RPBE-D3//r2SCAN+rVV10 gives aniline adsorbed on α-cristobalite SiO2(101) with 4.9 Si-CH3 per nm² (molecular adsorption, coverage 0.61 nm⁻²) (remark: not checked against measurements) an E_slab+ads − E_slab − E_ads,free of -0.56 eV.